According to PBEsol, randomly distributed Pt vacancies in Al3Pt2 (space group P-3m1, no. 164) (concentration 15% on the platinum sublattice, 6.0 per 100 sites overall) has a minimum interatomic distance r_min for Pt-Pt pairs of 2.88 angstrom, a smallest separation between any platinum atom and its nearest aluminum neighbour of 2.44 angstrom and a minimum interatomic distance r_min for Al-Al pairs of 2.66 angstrom.